Calculated properties

At the HSE06 ΔSCF on r²SCAN geometries level, iridium on the gallium site in gallium(III) arsenide (GaAs) (charge +2, atom: As with 1 Ir at 2.37 Å and 3 Ga at 2.52 Å, 2.4 Å from the defect) (remark: such values missed their lab check; one k-point can split like atoms by about 0.3 eV) shows an As 3d core-level shift relative to the perfect crystal of 0.82 eV.
According to HSE06 ΔSCF on r²SCAN geometries, an arsenic-on-boron antisite defect paired with beryllium on the boron site in cubic boron arsenide (charge -1, atom: As with 3 B at 2.05 to 2.06 Å and 1 Be at 2.13 Å, 2.1 Å from the defect) (remark: such values missed their lab check; one k-point can split like atoms by about 0.3 eV) has an As 3d core-level shift relative to the perfect crystal of -0.94 eV.
According to HSE06 ΔSCF, an As atom (bonded to 1 Ga at 2.42 Å, 2 Al at 2.45 to 2.63 Å and 1 In at 2.63 Å; 3.7 Å from the defect's centre; 1.0 Å into the In0.5Ga0.5As from the interface) at a regular As-As bond with added F (charge -1; 0.2 Å into the In0.5Ga0.5As from the interface) in a stack of Al₂O₃ on arsenic-terminated (001) In₀.₅Ga₀.₅As (remark: atoms' shifts narrowly missed their lab check; one small model of the interface; the alloy is an ordered stand-in; the passivant doesn't stay bonded at the defect) has an As 3d chemical shift relative to the same atom in the absence of the defect of -0.79 eV.
According to r²SCAN ΔSCF, carbon on the arsenic site paired with hydrogen in an interstitial position in aluminum arsenide (AlAs) (charge 0, atom: As with 4 Al at 2.40 to 2.48 Å, 3.5 Å from the defect) (remark: such values missed their lab check; one k-point can split like atoms by about 0.3 eV) has an As 3d core-level shift relative to the perfect crystal of 0.24 eV, an initial-state contribution to the As 3d core-level shift relative to the perfect crystal of 0.26 eV and a final-state contribution to the As 3d core-level shift relative to the perfect crystal of -0.02 eV.